First-principles data

[GGA-PBE] GdCl₃ in P6₃/m: length of lattice vector a = 7.563 angstrom, c lattice constant = 4.056 angstrom, density = 4.357 g/cm^3, average distance from each atom to its closest neighbor = 2.814 angstrom, minimum interatomic distance = 2.814 angstrom; vs observed: a = 7.36, c = 4.11 Å (hexagonal), density 4.52 g/cm³
[PW91] BaSrTiSnO₆ in I4̄, substitutional In on the Ti site, 1-in-4 replacement (remark: doubtful: it includes the strain energy of another functional's geometry): substitution energy = 7.30 eV
[GGA-PBEsol] AlNO₄ (100) in P2₁, thickness t = 11.6 Å: ionization energy = 6.78 eV
[LDA] PbWO₄ in C2/c, neutral W antisite on the Pb site, 24-atom simulation cell: net μ_spin per cell = 1.99 Bohr magnetons
[HSE06@PBE] rutile GeO2 in P42/mnm: theoretical lowest direct bandgap = 3.415 eV; vs observed: band gap 4.68 eV (rutile)
[LDA] Ca₄SiIBr₃ in P4̄3m: mean atomic volume = 35.1 A^3/atom
[GGA-PBEsol] NaLiGa₈ (010) in C2/m, thickness t = 4.2 Å: theoretical VBM–CBM gap = 0.00 eV
[PBE+U] MgZnO₂ (110) in P4/mmm, thickness t = 12.6 Å (remark: doubtful: it includes the strain energy of another functional's geometry): specific surface energy = 0.54 J m⁻²